Computed values

At the r2SCAN meta-GGA level, CoBe$_{12}$ (space group I4/mmm) shows a resistivity–mean free path product along the worst axis of 20.7 ×10⁻¹⁶ Ω m².

According to r2SCAN meta-GGA, Ba$_5$Pd$_2$Au (space group I4/mcm) has a resistivity–mean free path product along the worst axis of 59.6 ×10⁻¹⁶ Ω m².

At the r2SCAN meta-GGA level, ZrV$_2$B$_2$ (space group I4/mmm) shows a resistivity–mean free path product along the worst axis of 11.9 ×10⁻¹⁶ Ω m².

According to r2SCAN meta-GGA, tetragonal Cu6FeTiSe8 (space group P-42m) has a resistivity–mean free path product along the worst axis of 78.8 ×10⁻¹⁶ Ω m² and a spin polarization P of the electric current of 55 %.

According to r2SCAN meta-GGA, NbNi$_9$Ga$_2$ (space group P4/mmm) has a resistivity–mean free path product along the worst axis of 33.3 ×10⁻¹⁶ Ω m² and a spin polarization P of the electric current of 5 %.

At the r2SCAN meta-GGA level, ScZr$_3$Pd$_{12}$ (space group P4/mmm) shows a resistivity–mean free path product along the worst axis of 57.4 ×10⁻¹⁶ Ω m².

According to r2SCAN meta-GGA, Y$_2$HfAl$_9$ (space group P4/mmm) has a resistivity–mean free path product along the worst axis of 22.6 ×10⁻¹⁶ Ω m².

At the r2SCAN meta-GGA level, Hf2VNi2Pd2As4 (space group Pm) shows a resistivity–mean free path product along the worst axis of 250 ×10⁻¹⁶ Ω m².